beta-AgI (space group P63mc) / r²SCAN+rVV10 / hole mass (in the ab plane): 0.96 m_e / hole mass (along c): 1.4 m_e
B2Mn5MoW2 (space group P4/mbm) / DFT-r2SCAN / volume: 11.5 Å³/atom
C12H8Cl2N4Ni (space group Fdd2) / r²SCAN+rVV10 / electron effective mass: 3.70 m_e
Ga3HfPt4Sr2 (space group P-4m2) / DFT-r2SCAN / nearest neighbours (Pt–Ga): 2.54 Å / nearest neighbours (Hf–Pt): 2.67 Å / nearest neighbours (Sr–Ga): 3.28 Å